Task: estimate the r2SCAN result for the (110) surface of cubic NiSiAs (space group F-43m) (9.9 Å film) (remark: doubtful: it includes the strain energy of another functional's geometry).
Answer: γ_surf 0.55 J/m^2

Q: What does PET-OMAD-S (machine-learned potential) give for the (010) surface of orthorhombic Ta2NbCN2 (space group Amm2) (18.2 Å film)?
A: The γ_surf is 3.24 J/m^2.